First-principles data

HSE predicts that AgAsSe (space group P-3m1) (on the lattice of CuAsSe) has a calculated energy band gap of 0.00 eV.
SCAN+rVV10 predicts that trigonal NbMoS3Se (space group P3m1, #156) has a V/N of 19.3 Å³ per atom.